m-ZrO₂, Cr substituting for Zr (CrZr), charge -2, spin 2, about C1 symmetry, nucleus: O with 3 Zr at 2.06 to 2.15 Å, 3.32 Å from the atom with the most spin; HSE06; ¹⁷O isotropic hyperfine coupling constant: -1.10 MHz; anisotropic ¹⁷O hyperfine coupling constant b (A∥ = a + 2b): -0.51 MHz; C_Q(¹⁷O): -0.65 MHz; η: 0.67; Voronoi spin population of the atom: 0.013 electrons; integrated s spin density inside the atomic PAW sphere: 0.001 electrons
monoclinic HfO₂, W-O pair (W_Hf–Oᵢ), charge -1, spin 1/2, about C1 symmetry, nucleus: O with 1 W at 2.01 Å, 2 Hf at 2.14 to 2.22 Å and 1 O at 2.26 Å, part of the defect, 2.01 Å from the atom with the most spin; DD-PBE0 on HSE06 geometries; ¹⁷O isotropic hyperfine coupling constant: -3.47 MHz; anisotropic ¹⁷O hyperfine coupling constant b (A∥ = a + 2b): -6.72 MHz; C_Q(¹⁷O): -3.61 MHz; Voronoi spin population of the atom: 0.035 electrons
α-Al2O3 in R-3c, Ca on Al's site next to La on Al's site, charge 0, spin 1/2, about C1 symmetry, nucleus: O with 3 Al at 1.86 to 1.96 Å and 1 Ca at 2.47 Å, with the most spin; PBEsol on HSE06 geometries; ¹⁷O isotropic hyperfine coupling constant: -37.2 MHz; anisotropic ¹⁷O hyperfine coupling constant b (A∥ = a + 2b): -61.4 MHz; C_Q(¹⁷O): -4.83 MHz; Voronoi spin population of the atom: 0.386 electrons